Computed values

We ran r²SCAN molecular dynamics on one impact of a neutral 25 eV Ar atom on α-quartz SiO2(0001) with 9.7 geminal silanols per nm² (incident along the normal, aimed at a point 0.1 Å from the highest Si atom, on a line that passes 1.36 Å from O at the top and 1.42 Å from O 0.2 Å below the top, slab at 0 K) (remark: not checked against measurements; one trajectory, not a mean) and found that its θ_f (scattered Ar, from normal) is 33 ° and its angular deflection of the scattered argon from its initial direction is 147 °.
We ran PBEsol on HSE06 geometries on C on Al's site next to Ca on Al's site in α-Al2O3 in R-3c (charge -3, spin 1/2, about C1 symmetry, nucleus: Ca with 6 O at 2.06 to 2.40 Å and 1 C at 2.75 Å, part of the defect, 2.75 Å from the atom with the most spin) (remark: the isotropic part lacks core polarization) and found that its ⁴³Ca Fermi-contact hyperfine constant is 0.43 MHz and its anisotropic ⁴³Ca hyperfine constant b (A∥ = a + 2b) is -0.12 MHz.
We ran HSE06 on r²SCAN geometries on an O atom (bonded to 4 Ga; 3.58 Å from the defect) at interstitial H (charge -1; as a hydroxyl; nearest metals Ga at 2.4 Å, Ga at 2.5 Å, Ga at 2.8 Å, Ga at 3.0 Å and Ga at 3.2 Å) in amorphous Ga-Zn oxide (Ga:Zn = 5:1) (remark: such values missed their lab check; a learned potential made the glass; metals trap two of the electrons; includes a lasting rearrangement of the glass) and found that its oxygen-17 quadrupolar coupling C_Q is -1.71 MHz.
When a Ga atom (bonded to 4 O at 1.81 to 2.19 Å; 3.0 Å from the defect's centre; 4.3 Å into the β-Ga2O3 from the interface) at an O vacancy (charge +2; 3.1 Å into the β-Ga2O3 from the interface) in a stack of a-Al2O3/β-Ga2O3(-201) is calculated with r²SCAN ΔSCF on HSE06 geometries (remark: atoms' shifts narrowly missed their lab check; one small model of the interface; the glass has partly ordered), the ΔE_B(Ga 2p) relative to the same atom in the defect-free system is 1.14 eV.
We ran HSE06 on r²SCAN geometries on substitutional Ge on the Ga site at the Ga-core 30° Shockley partial in gallium arsenide in F-43m (Burgers vector 1/6⟨112⟩, line along ⟨110⟩, glide plane (111), core structure: glide set, with its core atoms paired along the line, one defect per 16.0 Å of line) (remark: the same calculation in r2SCAN missed its lab check in Si; includes the potential of a charged line, which depends on the cell) and found that its binding energy to the dislocation (positive = attractive) at a Fermi level 0.42 eV above the VBM is 0.78 eV and its binding energy to the dislocation (positive = attractive) at a Fermi level 1.27 eV above the VBM is 0.78 eV.
We ran RPBE//rev-vdW-DF2 on the decomposition of CH3CH2I* to CH3CHI* + H* over Ir(111) in the presence of coadsorbed cyclopentadienyl (Cp) at 1.9 nm⁻² (simulation cell of 1.61 nm² in the surface plane) (remark: not checked against measurements; the layer has a lower arrangement that the search missed) and found that its ΔE_rxn (species adsorbed separately) is 0.44 eV.
We ran HISS on a substitutional fluorine impurity (F_O) in an amorphous oxide of In and Zn in the atomic ratio 1:1 (remark: a learned potential made the glass; not checked against measurements; the sites that gave a value needn't be typical; some of the neutral vacancies are shallow in r2SCAN, and may ionise in a larger cell) and found that its standard deviation over sites of the Fermi level, counted upwards from the conduction band minimum, at which the ion takes two electrons and parts into a neutral O vacancy and a distant ion (charge +1) is 0.27 eV.
We ran r²SCAN with HSE06 band edges on an Ag substitutional on Li in ferroelectric lithium niobate (remark: a further charge may be stable) and found that its highest stable charge state is 4 e and its minimum stable charge state is 0.00 e.